Simulation summary

formula	space group	case	method	remark	ideal strength in tension, estimated at the strain where the r2SCAN stress peaks [GPa]
aluminum nitride	#186	ordered alloy formed by replacing 1 out of every 8 Al atoms with In, B4 parent lattice, cell formula Al7InN8, cell symmetry P3m1, total charge 0, tensile axis [0001], uniaxial stress conditions	HSE06 on r2SCAN geometries	not checked against measurements; earlier instabilities weren't tested	36.6